First-principles data

Q: What does HSE06 hybrid DFT give for LuOF (space group P4/nmm)?
A: The computed least direct gap is 6.54 eV, the density is 8.72 g/cm³ and the energy above competing phases is 111 meV/atom.

Q: What does r2SCAN meta-GGA give for ZnFeCrO4 spinel (space group Imma)?
A: The computed least direct gap is 0.63 eV.

Task: estimate the DFT (PBE) result for K2HgO2 (space group I4/mmm).
Answer: computed least direct gap 2.19 eV

Q: What does r2SCAN meta-GGA give for NaCoGeO4 (space group C2/m) (ISPIN = 1)?
A: The computed least direct gap is 0.89 eV.

Task: estimate the HSE06 hybrid DFT result for CsHgSbS3 (space group Cmc21).
Answer: computed least direct gap 2.39 eV

Task: estimate the HSE06+D3 result for BaHgSiTe4 (space group I-4).
Answer: computed least direct gap 0.64 eV and density 6.26 g/cm³

Q: What does HSE06 hybrid DFT give for LiMoS2 (space group P-1)?
A: The computed least direct gap is 1.63 eV.

Task: estimate the HSE06 hybrid DFT result for HfGeO4 (space group I41/a).
Answer: computed least direct gap 6.40 eV, density 8.46 g/cm³ and energy above competing phases -17 meV/atom

Task: estimate the HSE06 hybrid DFT result for Li2CuGaP2 (space group I-42d).
Answer: computed least direct gap 1.51 eV

Q: What does HSE06 hybrid DFT give for ordered CuGa0.5Al0.5S2 (space group I-4)?
A: The computed least direct gap is 2.61 eV, the density is 3.89 g/cm³ and the energy above competing phases is 1 meV/atom.

Task: estimate the HSE06 hybrid DFT result for BaCa2F6 (space group C2/c).
Answer: computed least direct gap 8.94 eV

Q: What does HSE06 hybrid DFT give for Na2Li3CuO4 (space group C2/m)?
A: The computed least direct gap is 3.14 eV.

Task: estimate the r2SCAN+U result for RbKMnAl4O9 (space group Cmcm).
Answer: computed least direct gap 2.67 eV

Q: What does HSE06 hybrid DFT give for BaU2O7 (space group I4/mmm)?
A: The computed least direct gap is 3.27 eV.

Q: What does HSE06 hybrid DFT give for NaGaH8 (space group I-4)?
A: The computed least direct gap is 6.78 eV.

Q: What does HSEsol give for K2MoCl4 (space group P4/mmm)?
A: The computed least direct gap is 3.11 eV, the density is 2.61 g/cm³ and the energy above competing phases is 51 meV/atom.